Simulation summary

* slab model of the orthorhombic Pca21 HfO2 (010) surface (free-standing, 6 cation layers), polar axis c, with 2 HF taken up on each face per 26 Å² cell: one-shot HSE06 on r2SCAN+rVV10 orbitals and geometries (remark: not checked against measurements) surface energy (mean of both faces, relative to the crystal and free HF at 0 K) -0.8 J/m², energy relative to the bulk monoclinic (P21/c) phase and free HF at 0 K -145.1 meV per cation, energy of the crystal that it was cut from relative to the bulk monoclinic (P21/c) phase 71.9 meV per cation, energy change from the bare film (per HF taken up, negative if favorable) -2.240 eV
* Ga-Zn-O in the amorphous phase (Ga:Zn at. ratio 1:5), O atom (bonded to 1 Ga and 3 Zn; to 1 Ga and 2 Zn without the defect; 3.92 Å from the defect) at an O vacancy holding two H (charge +2; as one H on metal and a hydroxyl; the missing O was bonded to 4 Zn; nearest metals Zn at 2.1 Å, Zn at 2.2 Å, Zn at 2.3 Å, Zn at 2.8 Å and Zn at 3.7 Å): DFT (r2SCAN) (remark: not checked against measurements; a learned potential made the glass; without the cell's charged background, about 0.2 eV higher per unit of positive charge; with the core hole its sign may differ) initial-state O 1s binding-energy shift (relative to its element's mean in the defect-free film) 0.07 eV, initial-state O 1s binding-energy shift (relative to the same atom without the defect) 0.52 eV
* LaPd5 (space group P6/mmm), r2SCAN structure: PBEsol + Boltzmann transport with a constant relaxation time (remark: the same calculation in r2SCAN missed its lab check on Hall coefficients for a constant mean free path) ordinary weak-field Hall coefficient at 295 K (negative if electron-like) (field along a) 1.22 ×10⁻¹⁰ m³/C, ordinary weak-field Hall coefficient at 295 K (negative if electron-like) (field along c) 0.931 ×10⁻¹⁰ m³/C, ordinary weak-field Hall coefficient at 295 K (negative if electron-like) (averaged over directions) 1.12 ×10⁻¹⁰ m³/C
* aqueous-phase HOCl oxidation of the Si(OH)3-SiH3 cluster model of Si at its Si-Si bond, 3 further explicit waters, etchant at 1 mol/L, one-step oxidation: PBE0-D3(BJ)/SMD//B3LYP-D4 (remark: this method missed its lab check) Gibbs energy barrier at 25 °C (largest rise from the reactants or any minimum reached first) 71.1 kJ/mol, log10 of the Eyring rate per bond in s⁻¹ (25 °C, 1 mol/L of etchant) 0.3
* SiO2 on diamond(111), C atom (bonded to 1 O at 1.42 Å and 3 C at 1.54 to 1.55 Å; 0.7 Å into the diamond from the interface) in a stack: HSE06 ΔSCF (remark: atoms' shifts narrowly missed their lab check; one small model of the interface) core-level C 1s binding-energy shift (relative to the mean line inside the diamond) 1.40 eV
* solid Ti2(C4H10Se2)Cl8 (C4H10Se2 has SMILES CC[Se][Se]CC), molecular crystal, space group P3121, 3 formula units per primitive cell: rev-vdW-DF2 (remark: this method missed its lab check on differences between like compounds) change in zero-point energy on sublimation -1.8 kJ/mol
* reaction CH* → C* + H* on TaSi2(10-12): non-spin-polarized r2SCAN+rVV10//rev-vdW-DF2 (remark: the same calculation in rev-vdW-DF2 missed its lab check; these minima needn't be the lowest) forward barrier from the local minimum just before the transition state 1.385 eV, reverse barrier from the local minimum just after the transition state 0.572 eV
* tetragonal P42/nmc HfO2 with Sc and Nb substituting 12.5% and 12.5% of the cations, respectively, stress-free, one quasi-random Hf24Sc4Nb4O64 cell: hybrid DFT (HSE06) (remark: not checked against measurements; the tetragonal cell is distorted, and is tetragonal only on average) calculated band gap (counting any defect levels) 4.9 eV
* first transition state in the aqueous cleavage of the Si-F bond of Si(OH)2F-F by acid hydrolysis with H3O⁺, 3 further explicit waters, etchant at 1 mol/L, associative path; at this point: Si-O forms: ωB97M-V/SMD//B3LYP-D4 Si-F Wiberg bond order (bond to the leaving group) 0.62, intrinsic atomic orbital charge on the central Si 2.06 e, intrinsic atomic orbital charge on the leaving F -0.59 e, Si-O Wiberg bond order (forming bond) 0.11
* threefold-coordinated (sp²) amorphous BN, one NH3 molecule, at one cell's lowest site, centred 2.07 Å from the nearest atom of the undisturbed glass, closest contact N to B 1.62 Å, at rest: r2SCAN+rVV10 (remark: the glass is a bond-switching model; for the intact gas, which may also react with the glass) Bader charge of the molecule 0.01 e, longest bond length in the molecule 1.033 Å, largest displacement of an atom of the glass 0.39 Å, strain energy of the glass 1.19 eV
* ordered Hf0.5Zr0.5O2 (space group P-1), chromium substitutional on zirconium, an ordered alloy: r2SCAN with HSE06 band edges (remark: such peaks were too low in GaN; this method missed its lab check on levels) emission peak if radiative (electron capture at charge 0) 2.46 eV
* CH3C(N)NC(CH2)O* dissociation to CH3C(N)NCCH2* + O* at the (111) surface of copper: harmonic transition-state theory on RPBE//rev-vdW-DF2 log10 of the forward rate constant in s⁻¹ (200 °C) -1.9, log10 of the forward rate constant in s⁻¹ (300 °C) 0.8, log10 of the forward rate constant in s⁻¹ (400 °C) 2.7, log10 of the backward rate constant in s⁻¹ (300 °C, per site at unit coverages) 9.6
* gas-phase dissociation Mo(PhEt)(CO) → Mo(PhEt) + CO, PhEt: ethylbenzene: r2SCAN-D4//ωB97X-D3(BJ) (remark: not checked against measurements) bond dissociation energy at 0 K 2.47 eV
* ZnCl2(s) (space group Pna21), etch reaction ZnCl2(s) + 2 CH3CN(g) → ZnCl2(CH3CN)2(g): RPBE//r2SCAN+rVV10 (remark: only r2SCAN+rVV10 has a lab check's verdict) overall reaction energy per atom removed -0.12 eV
* Si (space group Fd-3m), substitutional Rh on the Si site at the 90° Shockley partial dislocation, Burgers vector 1/6⟨112⟩, line along ⟨110⟩, glide plane (111), core structure: glide set, with the double-period reconstruction, one defect per 15.4 Å of line: HSE06 on r2SCAN geometries (remark: the same calculation in r2SCAN missed its lab check) binding energy to the dislocation (positive if they attract, Fermi level 0.09 eV above the valence band) 0.23 eV, binding energy to the dislocation (positive if they attract, Fermi level 0.97 eV above the valence band) 1.31 eV
* alpha-Al2O3, gallium substitutional on aluminum, neutral, 1e20 defects/cm³, averaged over directions: PBEsol (partly with r2SCAN force constants) + T-matrix and Boltzmann transport (remark: the same calculation in r2SCAN missed its lab check) lattice thermal conductivity at 200 K 54.1 W/(m K), lattice thermal conductivity at 400 K 22.5 W/(m K), lattice thermal conductivity at 600 K 14.8 W/(m K)
* dimerized Si0.5Ge0.5(100)-(2×1) with all dimer atoms singly capped by fluorine, etch step (*Si)2SiF2 + HF(g) → (*Si)SiF3 + *SiH (HF breaking the Si-Si back bond; once the site has reacted with 1 F2), at the Si that starts bonded to F at 1.59, F at 1.59, Si at 2.33 and Si at 2.34 Å, whose 2.34 Å bond breaks, 1.22 nm² cell: HSE06-D3(BJ)//r2SCAN+rVV10 with a CCSD(T) cluster correction (remark: not checked against measurements; one random arrangement of the alloy) adsorption energy before reaction (negative if bound) -0.38 eV, reaction energy (from the separated reactants to the product) -1.25 eV
* In-Zn-O in the amorphous phase (In:Zn at. ratio 5:1), In atom (neighbours O at 2.01, 2.19, 2.19, 2.20 and 2.47 Å; H at 1.95 Å; nearest metal Zn at 2.96 Å; 1.95 Å from the defect) at an O vacancy holding two H (charge +1; as two H on metals; the missing O was bonded to 4 In and 1 Zn; nearest metals Zn at 1.9 Å, In at 2.4 Å, In at 2.6 Å, In at 2.8 Å and In at 2.8 Å): LAK on r2SCAN geometries (remark: a learned potential made the glass; the structure isn't a minimum in HSE06; the isotropic part lacks core polarization; this form is never the stable one in HSE06) isotropic ¹¹⁵In hyperfine coupling 238 MHz, principal ¹¹⁵In hyperfine value (smallest in size) 214 MHz, principal ¹¹⁵In hyperfine value (middle in size) 217 MHz, principal ¹¹⁵In hyperfine value (largest in size) 282 MHz
* amorphous SiO2 with 4.1 OH per nm², cell's unreacted O-H bonds (2, held in place) around the step O-H* + SiH3(NiPr2) → O-SiH3* + HNiPr2, 1.5 nm² cell: PBEsol Born charges (remark: not checked against measurements; one small patch, and a learned potential made the glass; rough, from few k-points) summed infrared intensity of their stretches (before the step, field normal to the surface) 34 km/mol
* the gas-phase dissociation BH3(PMe3) → BH3 + PMe3: ωB97M-V//ωB97X-D3(BJ) (remark: not checked against measurements) bond dissociation energy at 0 K 1.63 eV
* reaction ScBr(a) → Sc(a) + Br(a) on Al3Sc(111) with a mixed Al/Sc termination: optB88-vdW//rev-vdW-DF2 (remark: the same calculation in rev-vdW-DF2 missed its lab check) activation barrier from the adsorbed reactant 1.01 eV
* amorphous In-Ga-Zn oxide (In:Ga:Zn = 10:1:1), In atom (neighbours O at 2.09, 2.12, 2.15, 2.23 and 2.34 Å; H at 1.86 Å; nearest metal In at 3.19 Å; 1.86 Å from the defect) at interstitial H (charge -1; as H on metal; nearest metals In at 1.9 Å, In at 2.2 Å, In at 2.5 Å, In at 3.4 Å and In at 3.6 Å): r2SCAN ΔSCF (remark: not checked against measurements; a learned potential made the glass; usually not the lowest form at this charge; includes a lasting rearrangement of the glass; without the cell's charged background, about 0.2 eV higher per unit of positive charge) core-level In 3d binding-energy shift (relative to its element's mean in the defect-free film) -0.57 eV
* BH2OCH(CH2N(CH3)2)(CH3)* → BHOCH(CH2N(CH3)2)(CH3)* + H* on the Ni(111) surface: rev-vdW-DF2 (remark: not checked against measurements) reaction energy (each species adsorbed separately) -0.41 eV
* amorphous In-Ga-Zn-O (In:Ga:Zn = 1:3:2), Ga atom (bonded to 5 O; 2.39 Å from the defect) at interstitial H (charge -1; as a hydroxyl; nearest metals Ga at 2.4 Å, Zn at 2.5 Å, In at 3.1 Å, Ga at 3.4 Å and Zn at 3.7 Å): LAK on r2SCAN geometries (remark: such values missed their lab check; a learned potential made the glass; it may ionize in a larger cell; metals trap two of the electrons, and in HSE06 such forms are almost never as stable as charge +1) quadrupole coupling C_Q of ⁷¹Ga 17.7 MHz
* pseudomorphic vanadium on nickel (100): DFT-PBEsol (remark: the same calculation in r2SCAN+rVV10 missed its lab check on wetting; the program warned about an electronic state) binding energy per atom of the first monolayer against free atoms (positive if bound) 5.93 eV
* reaction Al(CH3CH(CH2)CH3)2(N(CH3)2)* → Al(CH3CH(CH2)CH3)(N(CH3)2)* + CH3CH(CH2)CH3* on Al-terminated γ-TiAl(110): harmonic transition-state theory on optB88-vdW//rev-vdW-DF2 (remark: the same calculation in rev-vdW-DF2 missed its lab check on barriers) log10 of the forward rate constant in s⁻¹ (200 °C) 11.5, log10 of the forward rate constant in s⁻¹ (300 °C) 11.7, log10 of the forward rate constant in s⁻¹ (400 °C) 11.8, log10 of the backward rate constant in s⁻¹ (300 °C, per site at unit coverages) 8.0, log10 of the reaction probability per collision from the gas (300 °C) 0.0
* the gas-phase reaction SiEt(NMe2)3 → SiEt(NMe2)2 + NMe2: r2SCAN-D4//PBE0-D3(BJ) (remark: not checked against measurements) bond dissociation enthalpy at 298 K 366.7 kJ/mol
* amorphous Si2N2O surface bearing 1.7 NH2 groups, 3.4 OH groups and 3.4 NH groups per square nanometer, etch step (*NH)(*O)SiF2 + HF(g) → (*O)SiF3···*NH2 (HF adding across the Si-N back bond; once the site has reacted with 1 HF), at the Si that starts bonded to F at 1.58, F at 1.60, O at 1.62 and N at 1.68 Å, 1.18 nm² cell: r2SCAN+rVV10 (remark: not checked against measurements; its edge-sharing tetrahedra may be unusually reactive; one patch of a glass that a learned potential made; one site of one small amorphous model; the surface is metastable, as it has a lower form) reaction energy (from the separated reactants to the product) -0.49 eV
* bixbyite In2O3 (space group Ia-3), indium vacancy, charge 0, spin 1/2, on the In site with 6 O at a mean 2.19 Å, about C2 symmetry, nucleus: O with 1 O at 1.31 Å and 1 In at 2.47 Å, with the most spin, mean of 2 alike: hybrid DFT (HSE06) (remark: the sign means little, as η is near 1) quadrupole coupling eQVzz/h of ¹⁷O -14.0 MHz, field-gradient asymmetry η 0.96
* cyclo[CH2CH2CH2CH2CH2] adsorbed on Si-terminated ZrSi2(021) (axes c < a < b): detailed balance with unit sticking on optB88-vdW//rev-vdW-DF2 (remark: the same calculation in rev-vdW-DF2 missed its lab check on binding energies) log10 of the desorption rate constant in s⁻¹ (200 °C) 11.0, log10 of the desorption rate constant in s⁻¹ (300 °C) 11.8, log10 of the desorption rate constant in s⁻¹ (400 °C) 12.3
* gas-phase reaction [Cu(NH2)]2 → 2 Cu(NH2): a collision-limit estimate on ωB97M(2)//PBE0-D3(BJ) (remark: not checked against measurements) log10 of an upper bound on the high-pressure rate constant in s⁻¹ (200 °C) -10.1, log10 of an upper bound on the high-pressure rate constant in s⁻¹ (300 °C) -5.1, log10 of an upper bound on the high-pressure rate constant in s⁻¹ (400 °C) -1.7
* gas-phase dissociative electron attachment e⁻ + Ir(MeCp)(C2H4)2 → Ir(C2H4)2⁻ + MeCp: PBE0-D3(BJ)//ωB97X-D3(BJ) (remark: not checked against measurements) thermochemical threshold energy at 0 K 2.94 eV